hydroxylated (001)-oriented monoclinic HfO2 surface with 7.6 × 10¹⁴ bridging OH/cm², band of the antisymmetric Hf-O stretch of OH bonded to two Hf (mixed with the bend of OH bonded to two Hf; symmetric Hf-O stretch of OH bonded to two Hf; 3 modes per cell) at the reacting site before the step O-H* + MoO2Cl2 → O-MoO2Cl* + HCl, cell area 1.1 nm² / rev-vdW-DF2 / bond length averaged over the stretching bonds: 2.154 angstrom